Calculated properties

formula	symmetry	system	method	work function [eV]	expt.
potassium zirconium sulfide (KZrS₂)	No. 166	(101̄4)-oriented surface	r²SCAN	2.69	-
intermetallic Mn₃Pt(303̄1) surface	No. 194	-	r²SCAN	4.31	-
barium tantalum oxide (Ba₃Ta₂O₇)	No. 139	(001)-oriented surface	r²SCAN	2.47	-
intermetallic NbPt(001) surface	No. 51	-	r²SCAN	4.99	-
scandium hafnium nitride (ScHf₃N₄)	No. 12	(201)-oriented surface	r²SCAN	2.86	-
intermetallic Ti₂NbMo₂(101̄7) surface	No. 166	-	r²SCAN	3.59	-
intermetallic PdSn(102) surface	No. 62	-	r²SCAN	4.40	-
Sr3Mg2In9	Immm	(112) surface	r²SCAN	3.47	-
fcc iron(111) surface	-	-	r²SCAN	4.80	Fe (γ, Fm-3m): work function = 4.31 eV (thermionic)
TiTaTc2	Fm-3m	(211) surface	r²SCAN	3.94	-
Mn3Fe3Ga2	P-4m2	(112) surface	r²SCAN	4.66	-
intermetallic Ag₂ZnAl(110) surface	No. 25	-	r²SCAN	4.51	-
CaRh2Ge2	I4/mmm	(103) surface	LDA	4.35	-
LaAg2Ga3	P6/mmm	(11-20) surface	r²SCAN	4.16	-
Ti6Ni7Ga16	Fm-3m	(100) surface, no spin	r²SCAN	4.47	-
thorium platinum silicide (ThPt₂Si₂)	No. 129	(112)-oriented surface	r²SCAN	4.02	-